{"formula": "In2Po5", "sg": "C2/m", "xc": "LDA", "bulk modulus B [GPa]": 26}